Simulation summary

Calculations on the etch step (*O)2SiF2 + HCl(g) → (*O)SiClF2 + *OH (HCl breaking the Si-O back bond; once the site has reacted with 1 HF) on F/α-cristobalite SiO2(101) at a coverage of 4.9 nm⁻² (simulation box with 1.63 nm² in-plane area) with r2SCAN+rVV10 (remark: charges from the smooth valence density) yield a q_Bader(TS) summed over the atoms from the gas of -0.04 e and a combined Bader charge of the atoms originally in the gas phase, with the products still adsorbed of -0.04 e.